At the r²SCAN level, a neutral Hf vacancy in HfGaS (P4/nmm) (24-atom supercell) shows a near-Fermi-level density of states (DOS, window half-width ≈ 0.4 eV) of 0.426 states/eV per atom.